Calculations on rock-salt MgO with 2 Al for Mg and 1 Mg vacancy in 16 formula units (lowest arrangement found, stress-free, space group I4/mmm, pseudocubic axes a ≤ b ≤ c) with PBEsol on r2SCAN+rVV10 geometries (remark: not checked against measurements) yield a mean Born dynamical charge of oxygen in the a direction of -1.96 e, an average Born dynamical charge of O along b of -1.94 e and a mean Born effective charge Z*cc of O of -1.94 e.